Calculated properties

compound	space group	theory	energy of formation [eV/atom]
tetragonal AlAgCa2S4	No. 121	DFT-PBEsol	-1.3